{"compound": "the aqueous cleavage of the Ge-O bond of Ge(OH)-OGeOH (a cluster model of GeO) by HCl", "system": "3 further explicit waters, etchant at 1 mol/L, its parts already together, a second alternative to the lowest path found, associative path", "method": "PBE0-D3(BJ)/SMD//B3LYP-D4", "remark": "this method missed its lab check; rough, as a constrained structure stands in for a saddle", "ΔG‡ at 25 °C (maximum rise in G from the reactants or any prior minimum) [kJ/mol]": 37.3}
{"compound": "diamond cubic elemental silicon", "system": "S_Si–Sn_Si pair, charge +1, spin 1/2, about C3v symmetry, nucleus: Si with 3 Si at 2.34 to 2.35 Å and 1 S at 2.41 Å, with the most spin, mean of 3 alike", "method": "PBEsol on HSE06 geometries", "remark": "probably depends on the cell's size; the isotropic part lacks core polarization", "²⁹Si isotropic hyperfine coupling constant [MHz]": -19.4, "²⁹Si dipolar hyperfine coupling T (A∥ = a_iso + 2T) [MHz]": -10.4}
{"compound": "substrate-free HfO₂ film 8 cation layers thick, cut parallel to the (100) plane of the tetragonal P42/nmc crystal", "system": "indexed with a = 3.6 Å, b = 3.6 Å, c = 5.2 Å, coverage of 4 H₂O per 37 Å² on each surface", "method": "PBEsol on r²SCAN+rVV10 geometries", "remark": "not checked against measurements; it may have no barrier to the lower form; some molecules are loosely bound and turn easily; sensitive to the arrangement of H; only metastable", "absolute vacuum-level difference between the two surfaces [eV]": 0.05}
{"compound": "aqueous conversion of [Ti(H2PO4)(H3PO4)(OH)(H2O)3]²⁺ (octahedral, singlet, ligand bound by 2 phosphoryl O, protonated at phosphoryl O ×5) to [Ti(H3PO4)2(OH)2(H2O)2]²⁺ (octahedral, singlet, ligand bound by 2 phosphoryl O, protonated at phosphoryl O ×6)", "system": "balanced by liquid water; ligand, in any protonation state: phosphate", "method": "PBE0-D3(BJ)/SMD//B3LYP-D4 with no outer waters", "remark": "not checked against measurements", "standard Gibbs free energy change at 25 °C [kJ/mol]": 15.1}
{"compound": "ordered GeSe₀.₂₅S₀.₇₅", "space_group": "P1̄", "system": "Pt_Ge, chemically ordered alloy, 2i lattice site, coordination shell of 2 S and 1 Se with mean radius 2.48 Å", "method": "HSE06", "distance between Pt and its nearest neighbor S in the +1 charge state [Å]": 2.37, "magnitude of the Pt displacement from its lattice site for defect charge +1 [Å]": 0.85, "distance between Pt and its nearest neighbor S in the 0 charge state [Å]": 2.31, "magnitude of the Pt displacement from its lattice site for defect charge 0 [Å]": 1.49, "distance between Pt and its nearest neighbor S in the -2 charge state [Å]": 2.33, "magnitude of the Pt displacement from its lattice site for defect charge -2 [Å]": 1.00}
{"compound": "Ge–O bond cleavage in Ge(OGeH₃)₂(OH)-OGeH₃ (a cluster model of GeO₂) by HF in aqueous solution", "system": "microsolvated by 3 extra waters, 1 mol/L etchant, associative route", "method": "LC-ωPBE-D3(BJ)/SMD//B3LYP-D4", "remark": "this method missed its lab check", "G_rel of the reactant complex (RC) at 25 °C, with the infinitely separated reactants set to zero [kJ/mol]": 12.7, "ΔG‡(TS1) vs. separated reactants (Ge–F formation, 25 °C) [kJ/mol]": 50.9, "Gibbs energy change from the separated reactants to the first intermediate (adduct) at 25 °C [kJ/mol]": 30.9, "free energy of the hydrogen-transfer transition state TS2 with respect to the isolated reactants at 25 °C [kJ/mol]": 34.5, "free energy of intermediate 2 (an adduct) with respect to the isolated reactants at 25 °C [kJ/mol]": 16.1, "relative free energy ΔG of the adduct INT3 at 25 °C with the separated reactants as reference [kJ/mol]": 17.7}
{"compound": "amorphous oxide with a metal composition of In:Ga:Zn = 1:1:4", "system": "O atom (bonded to 4 Zn at 1.96 to 2.13 Å), quenched, defect-free, sample ID 5", "method": "LAK on r²SCAN geometries", "remark": "such values missed their lab check; a learned potential made the glass", "¹⁷O quadrupolar coupling constant C_Q [MHz]": 3.26}
{"compound": "ordered Hf₀.₅Zr₀.₅O₂", "space_group": "Pc", "system": "La_Hf–Ta_Hf pair, polar orthorhombic phase, Hf and Zr in alternate (001) planes, charge +1, spin 1/2, about C1 symmetry, nucleus: Ta with 7 O at 1.87 to 2.27 Å, part of the defect, 3.75 Å from the atom with the most spin", "method": "PBEsol on HSE06 geometries", "remark": "transition-metal guests' couplings missed their lab check; a lower, rearranged state exists; the isotropic part lacks core polarization", "axial component b of the ¹⁸¹Ta hyperfine tensor (A∥ = A_iso + 2b) [MHz]": -0.16}
{"compound": "polar Pca2₁ HfO₂ with cation-site fractions of 6.25% Mg and 12.5% Nb", "system": "stress-free, one Hf₂₆Nb₄Mg₂O₆₄ SQS, monodomain, 1 = long axis, 3 = polarization direction with fluorite as the nonpolar reference", "method": "r²SCAN+rVV10", "remark": "not checked against measurements", "e33 [C/m2]": -1.46, "e31 [C/m2]": -2.17, "e32 [C/m2]": -1.67, "e15 [C/m2]": -0.29, "e24 [C/m2]": 0.65}
{"compound": "amorphous Ga-Zn mixed oxide with a molar Ga-to-Zn ratio of 1:2", "system": "Zn atom (bonded to 4 O and 1 H; to 4 O without the defect; 1.82 Å from the defect) at an O vacancy holding one H (charge -1; as H on metal; the missing O was bonded to 4 Zn; nearest metals Zn at 1.8 Å, Zn at 1.8 Å, Zn at 2.0 Å, Zn at 2.2 Å and Ga at 3.1 Å)", "method": "r2SCAN", "remark": "not checked against measurements; a learned potential made the glass; it may ionize in a larger cell; metals trap two of the electrons, and in HSE06 such forms are almost never as stable as charge +1; without the cell's charged background, about 0.2 eV higher per unit of positive charge; with the core hole its sign may differ", "initial-state contribution to the Zn 1s binding energy shift from the average over Zn atoms in the defect-free film [eV]": 0.27, "initial-state ΔBE(Zn 1s) vs. the same atom without the defect [eV]": -0.16}
{"compound": "the gas-phase ligand exchange MoO2F2 + BCl3 → MoO2ClF + BCl2F", "method": "ωB97M-V//ωB97X-D3(BJ)", "remark": "not checked against measurements", "ΔH of reaction at 298 K [kJ/mol]": -59.0, "Gibbs free energy of reaction at 100 °C and 1 bar [kJ/mol]": -64.6, "Gibbs free energy of reaction at 200 °C and 1 bar [kJ/mol]": -66.0, "Gibbs free energy of reaction at 300 °C and 1 bar [kJ/mol]": -67.4, "Gibbs free energy of reaction at 400 °C and 1 bar [kJ/mol]": -68.8}
{"compound": "MgCl₂(101̄4) slab", "system": "top Mg atom (originally bonded to 5 Cl) carrying 1 CNCH3, 1.56 nm² slab cell", "method": "r²SCAN+rVV10", "QTAIM charge of the Mg atom [e]": 1.74, "sum of the Bader charges of the ligands [e]": 0.01, "outward displacement Δz of the magnesium atom [Å]": 0.36, "shortest bond distance from the Mg atom to the surface [Å]": 2.41, "remaining back-bond count of the Mg atom to the surface": 5}
{"compound": "the reaction CH3CH2I* → CH2CH2I* + H* on Ru(0001) precovered with 3.1 Me-amd per nm²", "system": "1.59 nm² cell, Me-amd: N,N'-dimethylacetamidinate", "method": "rev-vdW-DF2", "remark": "this method missed its lab check on clean surfaces' barriers; any barrier to entering the layer is left out; only an estimate, as no saddle converged; a reactant or product has no intact minimum; further bonds break past the saddle", "energy of the activated complex relative to the reactant in the gas phase [eV]": 0.14}
{"compound": "bulk BP (F-43m) in which Sn substitutes for 6.25% of the B (N_Sn = 2.7×10²¹ cm⁻³)", "system": "periodic neutral impurities, r2SCAN lattice of the undoped host, spin-orbit coupling neglected", "method": "r2SCAN", "remark": "not checked against measurements; the Fermi level is uncertain", "Fermi level position with respect to the conduction band edge (E_F − E_c) [eV]": 0.479}
{"compound": "the aqueous cleavage of the Si-Sb bond of SiH2(OH)-SbH2 (a cluster model of antimony-doped silicon) by OH⁻ with N(CH3)4⁺", "system": "3 further explicit waters, etchant at 1 mol/L, its parts already together, direct path with no adduct", "method": "ωB97M-V/SMD//B3LYP-D4", "remark": "this method missed its lab check", "ΔG‡ at 25 °C (maximum rise in G from the reactants or any prior minimum) [kJ/mol]": 56.7, "log10 of the reaction rate per bond in 1/s from the Eyring equation at 25 °C with the preassociated etchant complex at 1 M": 2.9}
{"compound": "diamond (carbon)", "system": "Pd_C, energetically preferred configuration in each charge state", "method": "DD-r²SCAN", "remark": "the spin is unsure", "charge-state transition level (1+/0) referenced to the VBM [eV]": 2.37, "pressure coefficient of the energy separation from the VBM up to the (+1/0) level [meV/GPa]": 4, "rate of change with pressure of E_C − E_T for the (+1/0) level [meV/GPa]": 1}
{"compound": "hydroxyl-covered monoclinic ZrO₂(1̄11) with a bridging OH density of 4.5 × 10¹⁴ cm⁻²", "system": "O atom (in C3H9NOZr; bonded to H and Zr, and to Zr of the surface) of the adsorbed product of the step (O)2Zr(NEtMe)2* + H2O → (O)2Zr(NEtMe)(OH)* + HNEtMe (earlier: Zr(NEtMe)4 binds at O-H and loses NEtMe as HNEtMe, then the grafted group loses NEtMe as HNEtMe to another O-H), adsorbate coverage of 0.75 per nm²", "method": "r²SCAN ΔSCF on r²SCAN+rVV10 geometries", "remark": "its lab check passed, but had no case like this; the product may have lower forms", "E_B(O 1s) (adsorbate-free surface E_vac = 0, calibrated to one experimental line) [eV]": 535.94, "O 1s core-level shift with respect to the substrate line [eV]": 1.28, "ΔBE_initial(O 1s) vs. substrate peak [eV]": 0.14, "final-state (screening) contribution to the O 1s binding energy shift from the substrate line [eV]": 1.14}
{"compound": "AlP (F-43m) with Mg on 3.12% of the Al sites (7.6×10²⁰ cm⁻³)", "system": "periodic array of neutral dopants, at the undoped r2SCAN lattice, no spin-orbit coupling", "method": "r2SCAN", "remark": "not checked against measurements", "hole Fermi energy E_v − E_F of the undoped host at equal hole density in the rigid-band approximation [eV]": 0.129, "Fermi-level DOS of the undoped crystal in the rigid-band approximation (RBA) at the same hole density p [per eV per cm³]": 8.5e+21}
{"compound": "CH₃CHCH₂N(CH₃)CH₃ adsorbed on the (101̄1) facet of Ni₂Al₃ with Al as the terminating layer", "method": "rev-vdW-DF2", "shortest C-Al distance (adsorbate C, surface Al) [Å]": 2.05, "shortest N-Al distance (adsorbate N, surface Al) [Å]": 2.16, "maximum C-C bond length within the adsorbate [Å]": 1.53, "length of the longest C-N bond within the adsorbed species [Å]": 1.50}
{"compound": "excess Zn atom in non-crystalline W₅₀Si₂₀N₃₀", "system": "relaxed from the largest voids, site-averaged", "method": "PBEsol on r²SCAN geometries", "remark": "not checked against measurements; a learned potential made the glass; the glass settled further at some sites", "heat of solution relative to bulk Zn [eV]": 0.54}
{"compound": "pristine Ir(111)", "system": "ordered monolayer of the phosphonic acid C18H39O3P (R-PO(OH)2 → RPO3* + H2, R = octadecyl), molecules packed at 3.93 per nm², 1 to a cell", "method": "r²SCAN+rVV10 on rev-vdW-DF2 geometries", "remark": "not checked against measurements; a thicker slab probably binds a little more strongly", "monolayer formation energy per molecule from the uncoated substrate and the vapor (negative values favorable) [eV]": -2.57}
{"compound": "gas-phase ligand exchange Pt(CH3)3Cp + AlCl3 → Pt(CH3)3Cl + AlCpCl2", "method": "transition-state theory with Eckart tunneling on r²SCAN-D4//ωB97X-D3(BJ)", "remark": "not checked against measurements; in ωB97M-V at 300 °C it's limited by the products' separation, so only an upper bound; overstated, as the saddle lies below the reactants", "log₁₀[k_∞(100 °C)/(cm³ molec⁻¹ s⁻¹)]": -19.9, "log₁₀[k_∞(200 °C)/(cm³ molec⁻¹ s⁻¹)]": -17.4, "log₁₀[k_∞(300 °C)/(cm³ molec⁻¹ s⁻¹)]": -15.8, "log₁₀[k_∞(400 °C)/(cm³ molec⁻¹ s⁻¹)]": -14.8}
{"compound": "SiH₂CH₃* on Si-terminated NiSi₂(111) precovered by CH₃* at 5.2 nm⁻²", "system": "slab cell with a surface area of 1.15 nm²", "method": "rev-vdW-DF2", "total net Bader charge summed over the adsorbate atoms [e]": 0.06, "change in work function due to adsorption [eV]": -0.08, "wavenumber of the stiffest harmonic adsorbate mode [cm-1]": 3017}
{"compound": "pristine In₀.₅Ga₀.₅As(110)", "system": "O atom (bonded to C, and to Ga of the surface; accepting an H bond from O) of intact adsorbed acetylacetone (enol), adsorbate coverage of 0.69 per nm²", "method": "r²SCAN ΔSCF on r²SCAN+rVV10 geometries", "remark": "not checked against measurements; the alloy is an ordered stand-in; less sure, as electrons probably drifted into a level that the hole pulls down", "ΔBE(O 1s) relative to gas-phase acacH (O bonded to C) [eV]": 0.18, "ΔBE_fs(O 1s) relative to O bonded to C in gas-phase Hacac [eV]": -2.00}